amorphous InGaZnO4, O atom (bonded to 2 In, 1 Ga and 1 Zn; 3.24 Å from the defect) at interstitial H (charge -1; as a hydroxyl; nearest metals Zn at 2.4 Å, Zn at 2.5 Å, In at 2.6 Å, Zn at 3.0 Å and Ga at 3.4 Å) / LAK on r2SCAN geometries (remark: such values missed their lab check; a learned potential made the glass; metals trap two of the electrons, and in HSE06 such forms are almost never as stable as charge +1; the sign means little, as η is near 1) / quadrupole coupling C_Q of ¹⁷O -2.25 MHz